DFT results

Cu2LaSrSb2 in P-3m1
functional: PBEsol
bulk modulus: 65 GPa

ordered Sn0.5Ge0.5S0.75Se1.25 in Pm
functional: PET-MAD-S 1.6+D3(BJ) (machine-learned potential)
bulk modulus: 40 GPa

CuPt3CaBa in R3m
functional: r2SCAN
bulk modulus: 110 GPa

Zn2Ca3Ge4 in C2/m
functional: PBEsol
bulk modulus: 59 GPa

ordered Mg0.2Cd0.6Hg0.2Se0.2Te0.8 in Cm
functional: HSE06
bulk modulus: 41 GPa

ordered In0.75Ga0.25Sb0.25As0.75 in Pm
functional: PBEsol
bulk modulus: 28 GPa

Al2Se5 in C2/m
functional: rVV10
bulk modulus: 23 GPa

Te2AsPS in C2/m
functional: rVV10
bulk modulus: 38 GPa

AuAg5Pt9 in Cm
functional: EAM (force field)
bulk modulus: 195 GPa

ordered Zr5Mo0.5W0.5 in P-1
functional: PET-OMat-S (machine-learned potential)
bulk modulus: 85 GPa

Ta16Cu2Au2Al3Ga in I422
functional: PET-MAD-S 1.6 (machine-learned potential)
bulk modulus: 189 GPa

OsFeMn10 in P1
functional: PBEsol
bulk modulus: 321 GPa

MoCs2OCl5 in I4mm
functional: PBEsol
bulk modulus: 11 GPa

Cd5Hg3Te8 in P-4
functional: Stillinger-Weber (force field)
bulk modulus: 42 GPa

Fe7Co5Pd2 in P4/mmm
functional: PBEsol
bulk modulus: 208 GPa

AuNiPd2 in P4/mmm
functional: EAM (force field)
bulk modulus: 167 GPa

WSiGe in Amm2
functional: PET-OMAD-S (machine-learned potential)
bulk modulus: 194 GPa

NiSc5Mg4 in P4/mmm
functional: PBEsol
bulk modulus: 56 GPa

ordered Ir2Te2.25S0.75 in P1
functional: PET-OMAD-S+D3(BJ) (machine-learned potential)
bulk modulus: 155 GPa

CdCu2GeSTe3 in Cm
functional: PET-MAD-S 1.6 (machine-learned potential)
bulk modulus: 54 GPa

Al5PdY3 in P-62m
functional: PBEsol
bulk modulus: 90 GPa

ordered In0.25Al0.25Ga0.5P0.75As0.25 in Pm
functional: GFN1-xTB (tight binding)
bulk modulus: 69 GPa

ordered K2SiAs0.5P1.5 in Cm
functional: MACE-MPA-0+D3(BJ) (machine-learned potential)
bulk modulus: 33 GPa

ordered In0.25Al0.75As0.75Sb0.25 in P3m1
functional: PBEsol
bulk modulus: 62 GPa